Simulation summary

formula; symmetry; case; method; workfunction [eV]
Sc2RhB6; Pbam; (1 0 0) surface, ScB-terminated, with B beneath; r²SCAN; 3.77
Ru2AlSn; Fm-3m; (1 1 0) surface, Ru2AlSn-terminated, with Ru2AlSn beneath; r²SCAN; 4.65